Task: estimate the ωB97X-D3(BJ) result for the product adduct in the gas-phase ligand-exchange reaction of ZrF4 with SiH2Cl2 to give ZrClF3 and SiH2ClF (singlet).
Answer: entropy relative to the separated reactants at 298 K and 1 bar -136.3 J/(mol K) and Hirshfeld charge of the first reactant fragment -0.05 e

Q: What does ωB97M-V/SMD//B3LYP-D4 give for the first transition state in the aqueous cleavage of the Si-O bond of Si(OH)3-OH by HF2⁻ (no further explicit waters, etchant at 1 mol/L, associative path; at this point: Si-F forms)?
A: The WBI of the Si–O bond to the leaving group is 0.72, the charge of the central Si in Knizia's intrinsic atomic orbital scheme is 1.92 e, the IAO atomic charge on the departing O atom is -0.93 e and the Wiberg bond index (WBI) for the incipient Si–F bond is 0.22.

Task: estimate the ωB97M-V/C-PCM//B3LYP-D4 with no outer waters result for the reaction of aqueous Cu(C2H3O2)(H2O) with C2H3O2⁻ to form Cu(C2H3O2)2⁻ and H2O (ligand, in any protonation state: acetate) (remark: the same calculation in ωB97M-V/SMD missed its lab check).
Answer: binding constant expressed as log10 K at 25 °C 8.0

Q: What does DFT-PBEsol give for Ca/O co-substituted wurtzite Al0.67Sc0.33N (8.33% of cation sites Ca, 8.33% of anion sites O) (stress-free, one quasi-random Al28Sc16Ca4N44O4 cell, single domain) (remark: not checked against measurements)?
A: The piezoelectric modulus e33 is 2.55 C m⁻², the piezoelectric modulus e31 is -0.74 C m⁻², the piezoelectric modulus e15 is -0.31 C m⁻² and the effective thin-film piezoelectric coefficient e31,f is -2.58 C m⁻².

Task: estimate the r2SCAN+rVV10 + harmonic transition-state theory on rescaled r2SCAN geometries and vibrations result for diffusion of interstitial C in titanium aluminide [P4/mmm] (in the slowest direction, along [001]) (remark: not checked against measurements; run without spin, though r2SCAN would give the crystal moments; reaching this path from the most stable site may cost more).
Answer: log10 of the diffusion coefficient in m²/s at 100 °C -41.6, log10 of the diffusion coefficient in m²/s at 400 °C -25.3, log10 of the diffusion coefficient in m²/s at 800 °C -17.8, Arrhenius activation energy Ea of diffusion at 400 °C 2.70 eV and log10 D0 (D0 in m²/s, T = 400 °C) -5.1

Q: What does RPBE on r2SCAN geometries give for V_Ti^{×} in TiRu [Pm-3m] (remark: not checked against measurements)?
A: The E_f (bulk Ti reference) is 3.38 eV.

Q: What does ωB97X-D3(BJ) give for the gas-phase reaction SiCl3(CH2CH2CH3) + Si(O)(OSiH3)3 → SiCl3(CH2CHCH3) + Si(OH)(OSiH3)3 (second reactant: a molecular model of a non-bridging oxygen, which is an Si-O radical; surface modeled: silica)?
A: The r_O–H (new bond in product 2) is 0.96 Å, the Mayer bond order between the newly bonded O and H atoms in the second product is 0.93 and the O Hirshfeld charge (reaction site, product 2) is -0.31 e.

Q: What does DFT-PBEsol give for the step running along the [1-12] direction on the (110) facet of copper [Fm-3m] (unreconstructed, one layer high) (remark: the same calculation in r2SCAN+rVV10 missed its lab check; not converged with the slab's thickness or the k-mesh; sensitive to numerical error, as the lowest step costs so little)?
A: The step line energy normalised by that of a step running along [1-10] is 22.92.

Task: estimate the DFT-HSE06 result for Au on Si's site next to interstitial H in diamond cubic Si [Fd-3m] (charge +1, spin 1/2, about C1 symmetry, nucleus: Si with 3 Si at 2.32 to 2.39 Å and 1 Au at 2.36 Å, 4.01 Å from the atom with the most spin).
Answer: net unpaired spin inside the atomic Voronoi polyhedron 0.058 electrons, s contribution to the site's PAW-sphere spin magnetisation 0.001 electrons, Np↑ − Np↓ in the atom's PAW sphere 0.019 electrons and d-orbital spin population in the atom's PAW sphere 0.003 electrons

Q: What does r2SCAN ΔSCF on r2SCAN+rVV10 geometries give for a Si atom (bonded to 3 N, and to Ni of the surface) of intact adsorbed SiH(NMe2)3 on bare NiSi(010), in the setting Pnma, whose b is the shortest axis (coverage 0.89 per nm²) (remark: not checked against measurements; the thin slab distorts; the surface is metastable, as it has a lower form; at best metastable, as a reacted form is lower)?
A: The core-level Si 2p3/2 binding-energy shift (relative to Si bonded to H and 3 N in gaseous SiH(NMe2)3, after adding the adsorbate-free surface's work function) is 0.06 eV, the initial-state part of the Si 2p3/2 shift (relative to Si bonded to H and 3 N in gaseous SiH(NMe2)3, after adding the adsorbate-free surface's work function) is 2.44 eV and the final-state (screening) part of the Si 2p3/2 shift (relative to Si bonded to H and 3 N in gaseous SiH(NMe2)3, after adding the adsorbate-free surface's work function) is -2.38 eV.

Task: estimate the ωB97X-D3(BJ) result for the gas-phase reaction HN(CH3)2 + Si(OH)(OSiH3)3 → H2O + Si(OSiH3)3(N(CH3)2) (second reactant: a molecular model of a lone silanol; surface modeled: silica).
Answer: S(TS) − ΣS(isolated starting reactants) at 298 K and 1 bar for step 2 of 2 on the singlet path -228.3 J/(mol K) and change in zero-point energy from the free reactants to the transition state of step 2 of 2 on the singlet surface 3.3 kJ mol⁻¹

Task: estimate the RPBE//rev-vdW-DF2 result for the surface step Ru(C2H5)Cl(CO)3* + H* ⟶ RuCl(CO)3* + C2H6* on RuAl(100) terminated by Al (remark: this method puts whole depositions too far uphill).
Answer: ΔrE for separately adsorbed species -0.90 eV

Task: estimate the PBE0-D3(BJ) result for the gas-phase reaction SiMe3(nBu) → SiMe3 + nBu.
Answer: BDE at 298 K 354.1 kJ mol⁻¹ and entropy change of the reaction at 298 K and 1 bar 194 J/(mol K)

Q: What does HSE06 on r2SCAN geometries give for an O atom (bonded to 1 In and 3 Zn at 1.94 to 2.13 Å) in amorphous In-Zn oxide (In:Zn = 1:3) (defect-free, quenched sample 1) (remark: such values missed their lab check; a learned potential made the glass)?
A: The ¹⁷O quadrupolar coupling constant C_Q is -1.37 MHz.

Q: What does r2SCAN+rVV10 give for t-phase Hf0.5Zr0.5O2 (P42/nmc) with 3.12% Mg (cation-site basis) and 1.56% compensating O vacancies (O-site basis) (clamped to the polar phase's (111) plane at -3% biaxial strain, in its own lowest orientation, one quasi-random Zr16Hf15MgO63 cell) (remark: the tetragonal cell is distorted, and is tetragonal only on average)?
A: The mean net Bader charge of Mg is 1.76 e, the mean net Bader charge of Hf is 2.72 e, the mean net Bader charge of Zr is 2.68 e and the mean net Bader charge of O is -1.36 e.

Task: estimate the DFT-r2SCAN result for a Zn atom (bonded to 4 O; 3.97 Å from the defect) at an O vacancy (charge +2; the missing O was bonded to 1 In and 2 Ga; nearest metals In at 2.5 Å, Ga at 2.6 Å, Ga at 2.8 Å, Zn at 3.3 Å and Zn at 3.3 Å) in a-InGaZnO4 at a low density of 4.75 g/cm³ (remark: not checked against measurements; a learned potential made the glass; without the cell's charged background, about 0.2 eV higher per unit of positive charge; with the core hole its sign may differ).
Answer: Zn 1s XPS binding energy shift (initial-state approximation) referenced to the mean of all Zn sites in the defect-free film 0.21 eV and Zn 1s binding energy shift in the initial-state approximation, relative to the same atom without the defect 0.08 eV